First-principles data

According to MACE-MPA-0 (machine-learned potential), a sheet of GeTe (remark: doubtful: it relaxed to a cell whose proportions differ from the given one's by over 8%; without LO-TO splitting) has a top zone-centre optical mode of 179 1/cm.
According to PET-OMat-S (machine-learned potential), orthorhombic Al₃PAs₂ (space group Imm2) (remark: without LO-TO splitting) has a top zone-centre optical mode of 409 1/cm.
According to PET-OMAD-S+D3(BJ) (machine-learned potential), trigonal Cu₂InAlO₄ (space group P3̄m1) (+1% biaxial strain in the (10-10) plane) (remark: without LO-TO splitting) has a top zone-centre optical mode of 738 1/cm.
At the DFT-LDA level, hexagonal KCu₄In₆ (space group P6̄m2) (remark: without LO-TO splitting) shows a top zone-centre optical mode of 202 1/cm.
According to GGA-PBE, trigonal RhPt₂ (space group P3̄m1) (+0.75% biaxial strain in the (0001) plane) (remark: without LO-TO splitting) has a top zone-centre optical mode of 197 1/cm.
According to r²SCAN+D3(BJ), NbCl5 (space group P21/c) (remark: without LO-TO splitting) has a top zone-centre optical mode of 446 1/cm.
At the r2SCAN meta-GGA level, α-Ta2C (space group P-3m1) (-1.5% biaxial strain in the (0001) plane) (remark: without LO-TO splitting) shows a top zone-centre optical mode of 674 1/cm.
At the DFT-LDA level, hexagonal TaTe₂ (space group P6₃/mmc) (remark: without LO-TO splitting) shows a top zone-centre optical mode of 220 1/cm.